Formula; Space group; System; Functional; Remark; Result
CeIr2Sn2; No. 129; (1 0 0) facet, 4.4 Å thick film; HISS; doubtful: it includes the strain energy of another functional's geometry; γ_surf 1.16 J m⁻²
LaRhNiGa2; P4/nmm; (100) surface, 6.4 Å film; HSE06; doubtful; average DOS within approximately ±0.2 eV of the Fermi level 0.518 states/eV per atom
AcFBrI; No. 160; -; TASK; -; electron effective mass m* 0.86 m_e
Ca2ScPt7P3; No. 119; neutral Pt vacancy defect (site 2 of 4), 26-atom host supercell, chemical potentials taken from the elemental phases; optB86b-vdW; doubtful: it includes the strain energy of another functional's geometry; defect formation enthalpy ΔHf 1.70 eV
MoRuGe; No. 187; (11-20) facet, 6.3 Å thick film; HSE06; -; calculated band gap 0.00 eV
Cd3Hg2ZnTe6; No. 1; P incorporated on the Te sublattice (site 6 of 6), substitution level 1/18; r2SCAN+rVV10; doubtful; substitutional energy 1.36 eV
Ti3Ir2NiGa3; No. 189; (10-10) facet, 18.4 Å thick film; vdW-DF-cx; -; electron work function 4.05 eV
Co3Si; No. 194; Re incorporated on the Si sublattice, substitution level 1/6; r2SCAN+SOC; -; substitutional energy 1.37 eV
Ba2IrO4; No. 139; (1 0 0) facet, 8.0 Å thick film; SevenNet-0 (machine-learned potential); -; γ_surf 0.59 J m⁻²
In5P2As2Sb; No. 8; (0 1 0) facet, 4.3 Å thick film; PBEsol; -; ionization potential 5.15 eV
HfSbSe4; No. 12; 2D sheet, 2-layer stack; r2SCAN-L; doubtful; electron work function 5.65 eV
Co5GeSi4; P4/m; (110) surface, 18.1 Å film; BEEF-vdW; -; electron work function 4.80 eV